Simulation summary

Ce5Zr3O16 (space group C222) was studied in TASK, where its calculated difference between the minimum direct gap and the fundamental gap with the TASK functional equals 0.02 eV.
Within TASK, CdI2-type SiS₂ is found to have a calculated difference between the minimum direct gap and the fundamental gap with the TASK functional of 0.64 eV.
Sr₃ZnTa₂O₉ (space group P3̄m1) was studied in TASK, where its calculated difference between the minimum direct gap and the fundamental gap with the TASK functional equals 0.30 eV.
RhAs2 (space group P21/c) was studied in TASK, where its calculated difference between the minimum direct gap and the fundamental gap with the TASK functional equals 0.13 eV.
Within TASK, zinc-blende CdS is found to have a calculated difference between the minimum direct gap and the fundamental gap with the TASK functional of 0.00 eV.
CaZnSn2As4 (space group I-4) was studied in TASK, where its calculated difference between the minimum direct gap and the fundamental gap with the TASK functional equals 0.00 eV.
Within TASK, LiNbO₂ (space group P6₃/mmc) is found to have a calculated difference between the minimum direct gap and the fundamental gap with the TASK functional of 0.00 eV.
Ba₃V₂O₈ (space group R3̄m) was studied in TASK, where its calculated difference between the minimum direct gap and the fundamental gap with the TASK functional equals 0.14 eV.
Within TASK, orthorhombic SrSnO₃ (space group Pnma) is found to have a calculated difference between the minimum direct gap and the fundamental gap with the TASK functional of 0.04 eV.
RuSi₂ (space group Cmce) was studied in TASK, where its calculated difference between the minimum direct gap and the fundamental gap with the TASK functional equals 0.14 eV.
Within TASK, Na₂ZnGeO₄ (space group P2/m) is found to have a calculated difference between the minimum direct gap and the fundamental gap with the TASK functional of 0.11 eV.
Sr₂SnO₄ (space group P4₂/ncm) was studied in TASK, where its calculated difference between the minimum direct gap and the fundamental gap with the TASK functional equals 0.00 eV.
BaMg2P2 (space group P-3m1) was studied in TASK, where its calculated difference between the minimum direct gap and the fundamental gap with the TASK functional equals 0.66 eV.
Ag₃AsS₄ (space group Pmn2₁) was studied in TASK, where its calculated difference between the minimum direct gap and the fundamental gap with the TASK functional equals 0.00 eV.
Ba₂ZnAs₂ (space group Ibam) was studied in TASK, where its calculated difference between the minimum direct gap and the fundamental gap with the TASK functional equals 0.15 eV.
Cd₃BeS₄ (space group I4̄2m) was studied in TASK, where its calculated difference between the minimum direct gap and the fundamental gap with the TASK functional equals 0.00 eV.
Within TASK, defect chalcopyrite ZnGa₂Se₄ is found to have a calculated difference between the minimum direct gap and the fundamental gap with the TASK functional of 0.00 eV.
Within TASK, hexagonal YGaO₃ (space group P6₃cm) is found to have a calculated difference between the minimum direct gap and the fundamental gap with the TASK functional of 0.00 eV.
Li₂ZnSiO₄ (space group Pmn2₁) was studied in TASK, where its calculated difference between the minimum direct gap and the fundamental gap with the TASK functional equals 0.02 eV.
Within TASK, Cu2GeTeS2 (space group Imm2) is found to have a calculated difference between the minimum direct gap and the fundamental gap with the TASK functional of 0.27 eV.
Within TASK, Dy₂ZrS₅ (space group Pnma) (remark: 4f levels left out) is found to have a calculated difference between the minimum direct gap and the fundamental gap with the TASK functional of 0.00 eV.
Within TASK, Ca₂PtN₂ (space group I4/mmm) is found to have a calculated difference between the minimum direct gap and the fundamental gap with the TASK functional of 0.18 eV.
Within TASK, RbPSe3 (space group P3121) is found to have a calculated difference between the minimum direct gap and the fundamental gap with the TASK functional of 0.00 eV.
Within TASK, Mg₃CdS₄ (space group Pmn2₁) is found to have a calculated difference between the minimum direct gap and the fundamental gap with the TASK functional of 0.00 eV.